r2SCAN meta-GGA predicts that Ag substituting for Si at the coincidence interface of Si-terminated CoSi2(111) with Ta-terminated WC-type TaN(0001) (substituting for Si 2.6 Å from the interface plane, one solute atom per 0.86 nm², matched at 7:12 surface cells, rotated by 10.9°, TaN strained by -2.2% and -2.2%) (remark: not checked against measurements; an idealized interface, with no sites tried inside the TaN) has an impurity segregation energy with respect to a substitutional lattice site in bulk CoSi₂ (negative if bound) of -0.50 eV.